| compound | symmetry | system | functional | volume [Å³/atom] |
|---|---|---|---|---|
| Li₂OsCl₆ | #148 | - | r²SCAN+D3(BJ) | 20.8 |
| HgZnSeS | #9 | [010] axis strained uniaxially by +2.4% | DFT-HSE06 | 24.5 |
| Ta2HfC2Si | I4mm | - | vdW-DF3-opt2 | 14.5 |
| Na₂Pt₃Se₄ | #69 | - | vdW-DF-cx | 22.5 |
| Cd8S5Te3 | P3m1 | - | r²SCAN+D3(BJ) | 28.3 |
| SiC₂N₄ | #224 | - | TPSSh | 21.0 |
| CsRbOsO2F4 | Cm | -1.5% biaxial strain in the (001) plane | SevenNet-l3i5 (machine-learned potential) | 18.7 |
| BaSrTa2O6 | P4/mmm | - | vdW-DF2 | 14.4 |